Simulation summary

Within r²SCAN ΔSCF on r²SCAN+rVV10 geometries, a surface Zr atom (bonded to 6 O, and to C of the adsorbate; 1.8 Å below the adsorbate-free surface's top heavy atom) beside reacted CF2 (split into CHFO (with OH from the slab, on Zr) and F (on Zr)) on hydroxylated (-111) face of monoclinic-phase ZrO2 bearing 4.5 bridging OH groups per square nanometer (0.75 nm⁻² coverage) (remark: its lab check passed, but had no case like this; other products may be lower; less sure for a transition metal in a compound) is found to have a core-level Zr 3d5/2 binding-energy shift (relative to the substrate's own line) of -0.02 eV, an initial-state part of the Zr 3d5/2 shift (relative to the substrate's own line) of -0.10 eV and a final-state (screening) part of the Zr 3d5/2 shift (relative to the substrate's own line) of 0.08 eV.